DFT results

When H at the Σ13 (510)[001] STGB in fcc Cu (one solute per 0.98 nm² of boundary area) is calculated with r2SCAN meta-GGA (remark: not checked against measurements), the bulk-to-free-surface segregation energy of an interstitial solute in Cu, solute left as cleaved (negative ⇒ segregation favoured) is -0.67 eV.